Within DFT (r2SCAN), a nitrogen substitutional on oxygen paired with an yttrium substitutional on hafnium in polar orthorhombic HfO₂ (Pca2₁, orthorhombic) (C1-symmetric defect at the 3-fold O site, q = 0) is found to have a d(N–O) at the defect of 1.549 Å and a total spin magnetic moment of 0 μ_B.